First-principles data

compound  symmetry  system  functional  remark  result
Tm2CdGe2  P4/mbm  mobile electrons  r²SCAN + spin-orbit coupling  The undoped crystal's own electrons and holes change the coefficient by 10 μV/K or more up to 10²¹ per cm³ at 300 K, up to 10²¹ at 600 K and up to 10²¹ at 900 K, and the second set's often at heavier doping and lower temperature too. Those values, of which some even have their sign reversed, hang on the overlap, and on giving electrons and holes the same relaxation time. r2SCAN can close a real gap. In the DFT code and without spin-orbit coupling, HSE06 gives these bands no gap  largest ratio of power factor to scattering time at 300 K 0.0038 ×10¹⁰ W/(m K² s)
Ag2CdSnTe4  I-42m  -  r²SCAN+rVV10  -  Ag-projected ⟨ωph⟩ 80 cm-1; Cd-projected ⟨ωph⟩ 90 cm-1; Sn-projected ⟨ωph⟩ 128 cm-1; Te-projected ⟨ωph⟩ 106 cm-1
antifluorite Rb2Se  -  -  r²SCAN+rVV10 and r²SCAN  -  position of the strongest Raman peak 79 cm-1; percentage of the total Raman spectral area in the strongest line 100; scattering efficiency of the strongest Raman line 23 ×10⁻⁹ per cm per sr; Raman scattering efficiency dS/dΩ summed over all modes 23 ×10⁻⁹ per cm per sr; average high-frequency dielectric constant ε∞ 3.11
Ag2CdSnSe2S2  C2  -  r²SCAN+rVV10 and r²SCAN  -  single-crystal elastic constant C11 70.6 GPa; single-crystal elastic constant C12 49.3 GPa; single-crystal elastic constant C13 45.3 GPa; single-crystal elastic constant C22 61.9 GPa; single-crystal elastic constant C23 51.6 GPa; single-crystal elastic constant C33 71.4 GPa
Cd2SnSiP4  I-4  at 300 K  r²SCAN  -  cubic anharmonic force as a percentage of the harmonic force at classical thermal displacements 17; Γ_4ph as a percentage of Γ_total for heat-carrying phonons 11; tunnelling contribution as a percentage of thermal conductivity 0.00
BaCaZnF6  Imma  -  r²SCAN  -  Fröhlich polaron constant α of conduction electrons 5.08; e⁻ polaron binding energy 212 meV; e⁻ polaron eff. mass 2.2 m_0; Fröhlich coupling constant α for holes 11.4; average LO phonon energy 39 meV
Mg6Ge2Si  Immm  -  r²SCAN + spin-orbit coupling  The undoped crystal's own electrons and holes change the coefficient by 10 μV/K or more up to 10¹⁹ per cm³ at 600 K and up to 10²⁰ at 900 K, and the second set's often at heavier doping and lower temperature too. Those values, of which some even have their sign reversed, hang on the gap, and on giving electrons and holes the same relaxation time. r2SCAN usually makes a gap too narrow. HSE06 gives these bands a gap of 0.47 eV  σcc/τ at zero doping and T = 300 K 0.0014 ×10¹⁸ per Ω m s; σcc/τ at zero doping and T = 600 K 0.19 ×10¹⁸ per Ω m s; σcc/τ at zero doping and T = 900 K 1.3 ×10¹⁸ per Ω m s
VMo2Se2S4  P3m1  -  r²SCAN+U+rVV10 and HSE06  -  static εr 12.6
TiP-type HfAs  P63/mmc  -  HSE06 + spin-orbit coupling  -  conductivity-to-relaxation-time ratio (undoped, a direction, 300 K) 170 ×10¹⁸ per Ω m s; conductivity-to-relaxation-time ratio (undoped, a direction, 600 K) 180 ×10¹⁸ per Ω m s; conductivity-to-relaxation-time ratio (undoped, a direction, 900 K) 190 ×10¹⁸ per Ω m s; σcc/τ at zero doping and T = 300 K 84 ×10¹⁸ per Ω m s; σcc/τ at zero doping and T = 600 K 86 ×10¹⁸ per Ω m s; σcc/τ at zero doping and T = 900 K 91 ×10¹⁸ per Ω m s
CuInSeS  Cc  mobile electrons  r²SCAN + spin-orbit coupling  The undoped crystal's own electrons and holes change the coefficient by 10 μV/K or more up to 10¹⁸ per cm³ at 600 K and up to 10¹⁹ at 900 K, and the second set's often at heavier doping and lower temperature too. Those values hang on the gap, and on giving electrons and holes the same relaxation time. r2SCAN usually makes a gap too narrow. HSE06 gives these bands a gap of 1.00 eV  Seebeck coefficient S at T = 900 K and doping concentration 1e+18 cm⁻³ -108 μV/K; Seebeck coefficient S at T = 900 K and doping concentration 1e+19 cm⁻³ -128 μV/K; Seebeck coefficient S at T = 900 K and doping concentration 1e+20 cm⁻³ -69 μV/K
ZnFeP2O7  P-1  at 300 K  r²SCAN+U  -  lattice thermal conductivity κL of an individual 100 nm crystallite along the a axis 1.8 W/m-K; lattice thermal conductivity κL of an individual 100 nm crystallite along the b axis 2.5 W/m-K; lattice thermal conductivity along the c axis within a single 100 nm grain 2.0 W/m-K
CoTeSe2  P21/m  -  r²SCAN+rVV10  -  frequency of the highest phonon mode 269 cm-1; phonon band centre 150 cm-1; θD (from mean phonon frequency) 288 K; widest phononic band gap 18 cm-1; zero-point energy 27.9 meV atom⁻¹; isochoric specific heat capacity (298 K) 0.275 J/g·K
MgGeB2O6  C2/c  -  r²SCAN  without LO-TO splitting  highest-frequency Γ mode without LO–TO splitting 1152 cm-1
Dy(SeO3)Cl  Pnma  at 300 K  r²SCAN  -  lattice thermal conductivity κL of an individual 100 nm crystallite along the a axis 0.89 W/m-K; lattice thermal conductivity κL of an individual 100 nm crystallite along the b axis 2.8 W/m-K; lattice thermal conductivity along the c axis within a single 100 nm grain 1.5 W/m-K
cubic Laves phase YFe2  -  -  GGA-PBEsol  -  plasma frequency of the majority-spin carriers 2.8 eV; N(EF) for majority spin 0.52 per eV per atom; EPC constant λ (majority spin) 0.33; transport EPC parameter in the majority spin channel 0.35; spin-resolved plasma frequency (minority channel) 2.6 eV; Fermi-level DOS of minority-spin electrons 0.37 per eV per atom
InGeF7  P21  -  r²SCAN  -  single-crystal elastic constant C11 88.4 GPa; single-crystal elastic constant C12 38.6 GPa; single-crystal elastic constant C13 27.9 GPa; single-crystal elastic constant C22 101 GPa; single-crystal elastic constant C23 27.5 GPa; single-crystal elastic constant C33 119 GPa